Calculated properties

- ordered Ca$_2$NCl$_{0.5}$I$_{0.5}$ (P$\bar{6}$m2), -3% uniaxial strain along [11-20]: DFT-PBEsol (remark: without LO-TO splitting) top optical phonon 500 cm⁻¹